Calculated properties

| Compound | Space group | System | Functional | Remark | Result |
|---|---|---|---|---|---|
| methane (CH4) | No. 217 | P = 1 GPa | non-SCC DFTB+LJ (tight binding) | doubtful | electron band mass 2.84 m0 |
| AuCu5 | No. 59 | - | PET-OMAD-S (machine-learned potential) | - | formation enthalpy -0.03 eV per atom |
| BaBiLiSSe2 | No. 63 | - | AM05 | - | electron band mass 0.28 m0 |
| HfO | P-62m | -1% uniaxial strain along [11-20] | r2SCAN meta-GGA | - | strain averaged over the two transverse directions 0.236 % |
| ordered PtSn0.5Ge0.5Se | No. 4 | under biaxial strain of -4.5% in the (001) plane | HSE06 hybrid DFT | - | first-shell Pt bond distance (max.) 2.668 Å; ε_⊥ (normal to the (001) plane) 3.063 % |
| LiTaS3 | No. 62 | - | MACE-MPA-0+D3(BJ) (machine-learned potential) | - | formation enthalpy -1.05 eV per atom |
| ordered Mg0.4Zn0.6S0.4Te0.6 | No. 160 | -3% [1-100] uniaxial strain, lateral dimensions fixed | DFT (PBEsol) | - | hole effective mass (harmonic mean over directions) 0.274 m0; strain-induced change in total energy 6.469 meV/atom; σ (uniaxial, tension positive) -2.576 GPa |
| ZnPbSSe | No. 160 | - | DFT-LDA | - | mean atomic volume 21.1 Å³/atom |
| CuTi2Te4 | No. 12 | - | r2SCAN meta-GGA | - | Debye temperature from elastic wave velocities 236.5 K |
| MnFe4Co4Ni | No. 99 | - | PET-OMat-S (machine-learned potential) | - | lowest zone-center optical phonon frequency (negative if imaginary) 59.03 cm⁻¹ |
| TiZnIn | No. 194 | - | MACE-MPA-0 (machine-learned potential) | - | elastic tensor component C44 59.74 GPa; Hill-averaged Poisson ratio 0.260; longitudinal sound velocity v_l (polycrystalline) 4.396 km s⁻¹; isotropic aggregate V_S 2.503 km s⁻¹; Debye temperature from elastic wave velocities 318.6 K |
| ordered LiMg0.5Cd0.5N | No. 160 | lattice parameters set to Li2MgZnN2 values | DFT (PBEsol) | - | mean distance to the closest neighbouring atom 2.059 Å; mean distance d_avg of the 10 nearest atoms from the Cd site 2.356 Å |
| TiTaNiGa5 | No. 123 | lattice parameters set to TiTaNiAl5 values | vdW-DF | - | total magnetic moment per atom 0.08 Bohr magnetons per atom |
| MnHgF2 | No. 12 | - | DFT (PBEsol) | - | a-axis lattice constant 15.89 Å; b-axis lattice constant 3.300 Å; cell parameter along the c axis 5.764 Å; mass per unit volume 6.513 g/cc; mean distance to the closest neighbouring atom 2.424 Å; cell angle beta (conventional cell) 98.02 ° |
| CrSi | P21/c | - | DFT (PBEsol) | - | average DOS within approximately ±0.2 eV of the Fermi level 0.697 states/eV per atom |
| Ti5Hf | No. 38 | - | DFT (PBEsol) | - | average DOS within approximately ±0.2 eV of the Fermi level 1.154 states/eV per atom |